Relaxed structures from a DFT study of these cases:
- a bilayer of MoSSe (Se-Mo-S from the bottom) on MoSSe (S-Mo-Se from the bottom) in AbA BcB stacking; under a vertical pressure of 1 GPa, sites lettered from the bottom, anions in capitals
- a bilayer of MoSSe (Se-Mo-S from the bottom) on MoSSe (S-Mo-Se from the bottom) midway between AbA BcB and AbA CaC stacking; under a vertical pressure of 1 GPa, sites lettered from the bottom, anions in capitals
- a bilayer of MoSSe (Se-Mo-S from the bottom) on MoSSe (S-Mo-Se from the bottom) in AbA AbA stacking; under a vertical pressure of 1 GPa, sites lettered from the bottom, anions in capitals
- a bilayer of MoSSe (Se-Mo-S from the bottom) on MoSSe (S-Mo-Se from the bottom) sliding from AbA BcB to AbA CaC stacking; under a vertical pressure of 1 GPa, sites lettered from the bottom, anions in capitals
- a bilayer of MoSSe (Se-Mo-S from the bottom) on MoSSe (S-Mo-Se from the bottom) with its upper layer shifted 1/6 of the cell's long diagonal from AbA AbA stacking; under a vertical pressure of 1 GPa, sites lettered from the bottom, anions in capitals
- a bilayer of MoSSe (Se-Mo-S from the bottom) on MoSSe (S-Mo-Se from the bottom) with its upper layer shifted 5/12 of the cell's long diagonal from AbA AbA stacking; under a vertical pressure of 1 GPa, sites lettered from the bottom, anions in capitals

They can include metastable forms, forms that only their symmetry keeps from distorting, and reference structures, such as a clean host or a free molecule. Many lattices were held, and may come from another functional.

A free-standing sheet (2 Mo, 2 S and 2 Se atoms), relaxed in r2SCAN+rVV10 under a vertical pressure of 1 GPa:
6
Lattice="2.802 -1.6178 0 2.802 1.6178 0 0 0 24" pbc="T T F"
S 0 0 6.922
Mo 1.868 0 8.444
Se 0 0 10.137
Se 0 0 13.863
Mo 1.868 0 15.556
S 0 0 17.078

A free-standing sheet (2 Mo, 2 S and 2 Se atoms), relaxed in r2SCAN+rVV10 with the layers' lateral shift held under a vertical pressure of 1 GPa:
6
Lattice="2.802 -1.6178 0 2.802 1.6178 0 0 0 24" pbc="T T F"
S 0.004 0 7.037
Mo 1.869 0 8.56
Se 5.6 0 10.252
Se 0.938 0 13.748
Mo 2.801 0 15.44
S 0.931 0 16.963

A free-standing sheet (2 Mo, 2 S and 2 Se atoms), relaxed in r2SCAN+rVV10 under a vertical pressure of 1 GPa:
6
Lattice="2.802 -1.6178 0 2.802 1.6178 0 0 0 24" pbc="T T F"
S 0 0 7.193
Mo 1.868 0 8.716
Se 0 0 10.408
Se 1.868 0 13.592
Mo 3.736 0 15.284
S 1.868 0 16.807

A free-standing sheet (2 Mo, 2 S and 2 Se atoms), relaxed in r2SCAN+rVV10 with the layers' lateral shift held under a vertical pressure of 1 GPa:
6
Lattice="2.802 -1.6178 0 2.802 1.6178 0 0 0 24" pbc="T T F"
S 5.602 0 7.167
Mo 1.868 0 8.69
Se 0.002 0 10.382
Se 2.334 0 13.618
Mo 4.203 0 15.31
S 2.336 0 16.833

A free-standing sheet (2 Mo, 2 S and 2 Se atoms), relaxed in r2SCAN+rVV10 with the layers' lateral shift held under a vertical pressure of 1 GPa:
6
Lattice="2.802 -1.6178 0 2.802 1.6178 0 0 0 24" pbc="T T F"
S 0 0 7.145
Mo 1.868 0 8.668
Se 0 0 10.36
Se 2.802 0 13.64
Mo 4.67 0 15.332
S 2.802 0 16.855

A free-standing sheet (2 Mo, 2 S and 2 Se atoms), relaxed in rev-vdW-DF2 under a vertical pressure of 1 GPa:
6
Lattice="2.7953 -1.6139 0 2.7953 1.6139 0 0 0 24" pbc="T T F"
S 0 0 6.925
Mo 1.864 0 8.459
Se 0 0 10.171
Se 0 0 13.829
Mo 1.864 0 15.541
S 0 0 17.075

A free-standing sheet (2 Mo, 2 S and 2 Se atoms), relaxed in rev-vdW-DF2 with the layers' lateral shift held under a vertical pressure of 1 GPa:
6
Lattice="2.7953 -1.6139 0 2.7953 1.6139 0 0 0 24" pbc="T T F"
S 0.004 0 7.039
Mo 1.864 0 8.573
Se 5.586 0 10.285
Se 0.936 0 13.715
Mo 2.795 0 15.427
S 0.928 0 16.961

A free-standing sheet (2 Mo, 2 S and 2 Se atoms), relaxed in rev-vdW-DF2 under a vertical pressure of 1 GPa:
6
Lattice="2.7953 -1.6139 0 2.7953 1.6139 0 0 0 24" pbc="T T F"
S 0 0 7.208
Mo 1.864 0 8.742
Se 0 0 10.454
Se 1.864 0 13.547
Mo 3.727 0 15.257
S 1.864 0 16.792

A free-standing sheet (2 Mo, 2 S and 2 Se atoms), relaxed in rev-vdW-DF2 with the layers' lateral shift held under a vertical pressure of 1 GPa:
6
Lattice="2.7953 -1.6139 0 2.7953 1.6139 0 0 0 24" pbc="T T F"
S 5.589 0 7.179
Mo 1.863 0 8.712
Se 0.002 0 10.424
Se 2.328 0 13.576
Mo 4.193 0 15.287
S 2.331 0 16.822

A free-standing sheet (2 Mo, 2 S and 2 Se atoms), relaxed in rev-vdW-DF2 with the layers' lateral shift held under a vertical pressure of 1 GPa:
6
Lattice="2.7953 -1.6139 0 2.7953 1.6139 0 0 0 24" pbc="T T F"
S 0 0 7.154
Mo 1.864 0 8.688
Se 0 0 10.4
Se 2.796 0 13.6
Mo 4.659 0 15.312
S 2.795 0 16.846

A free-standing sheet (2 Mo, 2 S and 2 Se atoms), relaxed in optB86b-vdW under a vertical pressure of 1 GPa:
6
Lattice="2.7932 -1.6127 0 2.7932 1.6127 0 0 0 24" pbc="T T F"
S 0 0 6.922
Mo 1.862 0 8.456
Se 0 0 10.168
Se 0 0 13.832
Mo 1.862 0 15.544
S 0 0 17.078

A free-standing sheet (2 Mo, 2 S and 2 Se atoms), relaxed in optB86b-vdW with the layers' lateral shift held under a vertical pressure of 1 GPa:
6
Lattice="2.7932 -1.6127 0 2.7932 1.6127 0 0 0 24" pbc="T T F"
S 0.004 0 7.035
Mo 1.863 0 8.569
Se 5.582 0 10.282
Se 0.935 0 13.718
Mo 2.793 0 15.43
S 0.928 0 16.965

A free-standing sheet (2 Mo, 2 S and 2 Se atoms), relaxed in optB86b-vdW under a vertical pressure of 1 GPa:
6
Lattice="2.7932 -1.6127 0 2.7932 1.6127 0 0 0 24" pbc="T T F"
S 0 0 7.203
Mo 1.862 0 8.736
Se 0 0 10.449
Se 1.862 0 13.552
Mo 3.724 0 15.262
S 1.862 0 16.798

A free-standing sheet (2 Mo, 2 S and 2 Se atoms), relaxed in optB86b-vdW with the layers' lateral shift held under a vertical pressure of 1 GPa:
6
Lattice="2.7932 -1.6127 0 2.7932 1.6127 0 0 0 24" pbc="T T F"
S 5.585 0 7.173
Mo 1.862 0 8.707
Se 0.002 0 10.419
Se 2.326 0 13.581
Mo 4.19 0 15.293
S 2.329 0 16.827

A free-standing sheet (2 Mo, 2 S and 2 Se atoms), relaxed in optB86b-vdW with the layers' lateral shift held under a vertical pressure of 1 GPa:
6
Lattice="2.7932 -1.6127 0 2.7932 1.6127 0 0 0 24" pbc="T T F"
S 0 0 7.148
Mo 1.862 0 8.683
Se 0 0 10.395
Se 2.794 0 13.605
Mo 4.655 0 15.317
S 2.793 0 16.852

A free-standing sheet (2 Mo, 2 S and 2 Se atoms), relaxed in LDA under a vertical pressure of 1 GPa:
6
Lattice="2.7553 -1.5908 0 2.7553 1.5908 0 0 0 24" pbc="T T F"
S 0 0 6.962
Mo 1.837 0 8.482
Se 0 0 10.178
Se 0 0 13.822
Mo 1.837 0 15.518
S 0 0 17.038

A free-standing sheet (2 Mo, 2 S and 2 Se atoms), relaxed in LDA with the layers' lateral shift held under a vertical pressure of 1 GPa:
6
Lattice="2.7553 -1.5908 0 2.7553 1.5908 0 0 0 24" pbc="T T F"
S 0.003 0 7.091
Mo 1.837 0 8.61
Se 5.507 0 10.306
Se 0.922 0 13.694
Mo 2.755 0 15.39
S 0.915 0 16.909

A free-standing sheet (2 Mo, 2 S and 2 Se atoms), relaxed in LDA under a vertical pressure of 1 GPa:
6
Lattice="2.7553 -1.5908 0 2.7553 1.5908 0 0 0 24" pbc="T T F"
S 0 0 7.29
Mo 1.837 0 8.809
Se 0 0 10.506
Se 1.837 0 13.495
Mo 3.674 0 15.19
S 1.837 0 16.71

A free-standing sheet (2 Mo, 2 S and 2 Se atoms), relaxed in LDA with the layers' lateral shift held under a vertical pressure of 1 GPa:
6
Lattice="2.7553 -1.5908 0 2.7553 1.5908 0 0 0 24" pbc="T T F"
S 5.508 0 7.254
Mo 1.837 0 8.773
Se 0.002 0 10.47
Se 2.295 0 13.531
Mo 4.133 0 15.226
S 2.297 0 16.746

A free-standing sheet (2 Mo, 2 S and 2 Se atoms), relaxed in LDA with the layers' lateral shift held under a vertical pressure of 1 GPa:
6
Lattice="2.7553 -1.5908 0 2.7553 1.5908 0 0 0 24" pbc="T T F"
S 5.51 0 7.224
Mo 1.837 0 8.743
Se 0.001 0 10.44
Se 2.756 0 13.56
Mo 4.592 0 15.257
S 2.755 0 16.776

A free-standing sheet (2 Mo, 2 S and 2 Se atoms), relaxed in r2SCAN+rVV10 with the layers' lateral shift held under a vertical pressure of 1 GPa:
6
Lattice="2.802 -1.6178 0 2.802 1.6178 0 0 0 24" pbc="T T F"
S 2.802 1.614 7.099
Mo 1.868 -0.001 8.621
Se 2.802 -1.613 10.314
Se 2.802 0.4 13.686
Mo 4.67 0.405 15.379
S 2.802 0.408 16.901
